First-principles data

We ran HISS on a neutral Al-on-Ga antisite defect in Al6 Ga2 Ru1 (P31m, trigonal) (27 atoms per supercell) and found that its mean density of states in a window of roughly ±0.4 eV centred on E$_F$ is 0.199 states/eV per atom.
When a neutral missing N atom (site 1 of 2) in Al5 As1 N4 (Cm, monoclinic) (30-atom supercell, elemental reference states) is calculated with DFT-r2SCAN, the formation energy E$_f$ is 4.53 eV.
We ran DFT-HSE06 on a neutral missing Mg atom (site 2 of 5) in Ca1 Hf1 Mg14 (P4/mmm, tetragonal) (32 atoms per supercell) and found that its mean density of states in a window of roughly ±0.4 eV centred on E$_F$ is 0.487 states/eV per atom.
When a film, in (100) orientation, of Ir1 P1 Te1 (~10 Å thick, indexed on the ordered crystal's axes, outermost Te replaced by Se) is calculated with DFT (LDA), the mean density of states in a window of roughly ±0.2 eV centred on E$_F$ is 0.460 states/eV per atom.
We ran DFT-r2SCAN on Si8 Ti1 W2 Zr1 (C222, orthorhombic) and found that its cell parameter a is 8.433 angstrom, its b-axis length is 8.578 angstrom and its lattice constant c is 4.745 angstrom.
We ran WC on Ag2 Cu1 S4 Ti1 (I-42m, tetragonal) (remark: doubtful: the average over energy may be far from the value at the Fermi level itself, and can even change the other way) and found that its mean density of states in a window of roughly ±0.4 eV centred on E$_F$ is 0.540 states/eV per atom.
When the (110) surface of Ta3NbC (C2/m) (12.5 Å film) is calculated with optB88-vdW (remark: doubtful: it includes the strain energy of another functional's geometry), the E$_{surf}$ is 3.22 J m-2.
We ran DFT-r2SCAN on the (110) Pt5 Ti3 surface (P4/mmm, tetragonal) (d$_{slab}$ = 4.7 Å) and found that its mean density of states in a window of roughly ±0.2 eV centred on E$_F$ is 0.761 states/eV per atom.
We ran DFT-HSE06 on Ti3Nb3Ta2C6 (Pm) and found that its mean density of states in a window of roughly ±0.4 eV centred on E$_F$ is 0.311 states/eV per atom and its E$_{mix}$ (ref. Ti$_3$TaC$_3$ and Nb$_3$TaC$_3$, both Cmcm) is -12.61 meV per atom.
We ran DFT-PBEsol on Au1 Pt2 Sn4 (R-3m, rhombohedral) and found that its mean density of states in a window of roughly ±0.4 eV centred on E$_F$ is 0.342 states/eV per atom.
We ran vdW-DF2 on the (11-20) Mn1 Pd1 S2 surface (R-3m, rhombohedral) (d$_{slab}$ = 9.3 Å) and found that its mean density of states in a window of roughly ±0.2 eV centred on E$_F$ is 0.592 states/eV per atom, its spin polarization near the Fermi level is 9.72 % and its highest spin magnetic moment among all atomic sites is 3.666 μ_B.
When the (111) surface of Ti6Al2C (Fm-3m) (4.7 Å film) is calculated with DFT-HSE06, the mean density of states in a window of roughly ±0.2 eV centred on E$_F$ is 0.313 states/eV per atom, the spin polarization near the Fermi level is 11.95 % and the highest spin magnetic moment among all atomic sites is 0.707 μ_B.
We ran PET-OMat-S (machine-learned potential) on Mg8SiGe3 (Pm-3m) and found that its shear sound speed (polycrystalline) is 3.799 km s⁻¹ and its Debye temperature from elastic constants is 447.3 K.
We ran mBEEF on FeHgO (C2/m) and found that its calculated band gap E$_g$ is 0.00 eV.
We ran DFT-r2SCAN on the (100) Ba2 Cu1 N2 surface (I4/mmm, tetragonal) (d$_{slab}$ = 6.0 Å) and found that its E$_{vac}$ − E$_F$ is 2.68 eV.
We ran DFT-PBEsol on RbTlI2 (R-3m) and found that its mean atomic volume is 44.6 Å^3/atom.